Task: estimate the PBEsol on HSE06 geometries result for a vacancy of Si next to interstitial F in diamond cubic Si (space group Fd-3m) (charge 0, spin 1/2, about Cs symmetry, nucleus: Si with 3 Si at 2.32 to 2.33 Å, with the most spin).
Answer: spin-up minus spin-down electron count in the atom's Voronoi cell 0.400 electrons